First-principles data

r²SCAN gives interstitial Ga near the a-SiO2/a-InGaZnO4 interface in structure model 2 (depth of 2.3 Å in amorphous SiO2 from interface 2, 4 O neighbor(s) in charge state +3, 1 O neighbor(s) in charge state +1) (remark: one site in one model; not converged with the cell's size; its depth differs with its charge; the same calculation in HSE06 missed its lab check) a (+3/+1) charge transition level above the a-InGaZnO4 VBM of 1.44 eV.
TASK predicts that N_O + H near the interface of amorphous Al2O3 on amorphous InGaZnO4 (6.5 angstroms inside the InGaZnO4 (amorphous) from interface 1) (remark: one site in one model; a metastable level in HSE06; the passivant doesn't stay bonded at the defect; includes a wider rearrangement of the stack; an unsure charge correction; the same calculation in HSE06 missed its lab check) has a (+4/+3) charge transition level above the a-InGaZnO4 VBM of 1.45 eV.